Computed values

Task: estimate the r²SCAN+U result for KMn₄NCl₆ [F4̄3m].
Answer: net magnetic moment 0.00 μB/atom

Task: estimate the GGA-PBE result for La5Cu2O10 [I4/mmm].
Answer: net magnetic moment 0.05 μB/atom

Q: What does r²SCAN give for Mn(CN)₂ [P4̄3m]?
A: The net magnetic moment is 0.00 μB/atom.

Task: estimate the r²SCAN+rVV10 result for Tl₄HgTe₃ [Ibam].
Answer: net magnetic moment 0.00 μB/atom

Q: What does r²SCAN give for Rb₃Pd₂H₃ [I4/mmm]?
A: The net magnetic moment is 0.00 μB/atom.

Task: estimate the r²SCAN result for Ca3NH [P3m1].
Answer: net magnetic moment 0.00 μB/atom

Q: What does GGA-PBE give for Be₅O₂N₂ [P6₃/mmc]?
A: The net magnetic moment is 0.00 μB/atom.

Task: estimate the r²SCAN+rVV10 result for Mn₂NiBe [Pmma].
Answer: net magnetic moment 0.00 μB/atom

Task: estimate the r²SCAN+rVV10 result for Cs₂YbCl₄ [I4/mmm].
Answer: net magnetic moment 0.00 μB/atom

Task: estimate the r²SCAN+U result for NiFeO(AsO₄) [C2/c].
Answer: net magnetic moment 0.00 μB/atom

Q: What does r²SCAN give for YSbAs [P1̄]?
A: The net magnetic moment is 0.00 μB/atom.

Task: estimate the r²SCAN result for titanium monosilicide (TiSi) [P4/mmm].
Answer: net magnetic moment 0.00 μB/atom